Within rev-vdW-DF2, the reaction Al(N(CH3)2)3* → Al(N(CH3)2)2* + N(CH3)2* on Al-terminated RuAl(100) precovered with 1.9 tmm per nm² (1.61 nm² cell, tmm: trimethylenemethane) (remark: this method missed its lab check on clean surfaces' barriers) is found to have an E_TS − E_IS, with the adsorbed reactant as initial state of 0.70 eV, an apparent activation energy relative to the gas-phase reactant of -1.60 eV and a transition-state destabilisation relative to the clean surface, both energies referenced to the gas (positive = less stable) of 0.56 eV. A Ga atom (bonded to 5 O at 1.82 to 2.12 Å) in amorphous In-Ga mixed oxide with a molar In-to-Ga ratio of 1:2 (defect-free, quenched sample 4) was studied in LAK on r²SCAN geometries (remark: such values missed their lab check; a learned potential made the glass), where its ⁷¹Ga quadrupolar coupling constant C_Q equals 15.3 MHz. initially unpassivated rhodium (100) surface with fluorine adsorbed to an areal density of 27.9 atoms/nm² (1.15 nm² cell) was studied in RPBE//r²SCAN+rVV10 (remark: a rebuilt layer, which a real surface needn't reach; its electronic state is in doubt; r2SCAN+rVV10 missed its lab check on level shifts; r2SCAN+rVV10's magnetism here may be an artefact), where its vacuum level relative to the Fermi level equals 6.44 eV and its change in surface work function compared with the surface before modification equals 1.52 eV. Within r²SCAN on r²SCAN+rVV10 geometries, a Hf atom (bonded to 4 F, and to 2 Co of the surface) of intact adsorbed HfF4 on adsorbate-free Co(0001) (coverage 1.19 per nm²) is found to have a Bader effective charge of hafnium in the ground state of 2.55 e, a Bader charge on core-ionised Hf, counting the hole's positive charge of 2.41 e, a Hf local magnetic moment (spin part, ground state) of -0.08 Bohr magnetons, a Hf local spin moment in the core-ionized state of -0.14 Bohr magnetons and an increase in the adsorbate's Bader electron population with the core hole (an overestimate of the charge transfer) of 0.93. Within r²SCAN-D4/SMD//B3LYP-D4 with 12 explicit outer waters, the conversion of aqueous [Hg(C3H4N2)(H2O)5]²⁺ to [Hg(C3H4N2)(OH)(H2O)2]⁺ and H⁺ accompanied by loss of 2 H2O molecules (ligand, in any protonation state: imidazole) (remark: the same calculation in ωB97M-V/SMD missed its lab check; the method's mean absolute error on like measurements is 2.6 log units) is found to have a −log₁₀ K_a (T = 25 °C) of 0.0. a gold adatom on magnesium (0001) was studied in RPBE (remark: the same calculation in r2SCAN+rVV10 missed its lab check on metal adatoms), where its atomic adsorption energy with respect to the isolated atom (negative means binding) equals -2.965 eV. Iridium substituting for gallium in ZB gallium monoarsenide (charge 0, spin 1, about Cs symmetry, nucleus: Ir with 4 As at 2.38 to 2.41 Å, part of the defect and with the most spin) was studied in HSE06 hybrid DFT (remark: transition-metal guests' couplings missed their lab check; the ground state is unsure; the orbital term is left out, and may be large; the isotropic part lacks core polarization; in a test radical the isotropic part was over 25% off the all-electron value), where its anisotropic ¹⁹³Ir hyperfine constant b (A∥ = a + 2b) equals -10.9 MHz. Within GGA-PBEsol, ZrO2 in space group Pca2₁ (No. 29) ((101) film at -3% biaxial strain, uniform polarization reversal with the polar and spacer layers swapping roles) (remark: the same calculation in r2SCAN+rVV10 missed its lab check; real films switch at far lower fields) is found to have an E_c,int from the path's maximum slope, forward direction of 8.8 MV/cm and an intrinsic E_c from the steepest slope of the path (backward) of 8.9 MV/cm.